DFT results

amorphous InGaZnO4 (cooled at 3 K/ps), O atom (bonded to 2 In, 1 Ga and 1 Zn; to 2 In and 1 Ga without the defect; 2.10 Å from the defect) at an O vacancy holding two H (charge 0; as two H on metals; the missing O was bonded to 2 In and 1 Zn; nearest metals In at 2.0 Å, In at 2.1 Å, Zn at 2.2 Å, Ga at 2.9 Å and Zn at 3.3 Å) | HSE06 on r2SCAN geometries (remark: such values missed their lab check; a learned potential made the glass) | ¹⁷O NMR quadrupolar coupling parameter C_Q 2.25 MHz